First-principles data

* SiO$_{2}$(101) (α-cristobalite, 4.9 single silanols/nm²), band of the O-H stretch of OH bonded to Hf (the higher in wavenumber of 2 such; one mode per cell) at the reacting site after the step Hf-O-H* + Ti(OMe)4 → Hf-O-Ti(OMe)3* + MeOH (earlier: HfCl4 binds at O-H and loses Cl as HCl, then H2O replaces the grafted group's Cl with OH, releasing HCl (three times)), simulation cell of 1.6 nm²: rev-vdW-DF2 (remark: not checked against measurements; the product may have lower forms) integrated IR absorption intensity per cell, polarised along the surface normal 5.9 km/mol
* Ge(110) slab with H atoms on the remaining surface sites, band of the Ge-H stretch of GeH bonded to three Ge (2 modes per cell) beside the reacting site before the step H2S(g) → SH* + H* (at two bonded surface atoms (bare Ge and bare Ge)), simulation cell of 1.4 nm²: rev-vdW-DF2 (remark: not checked against measurements) integrated IR absorption intensity per cell, polarised along the surface normal 31 km/mol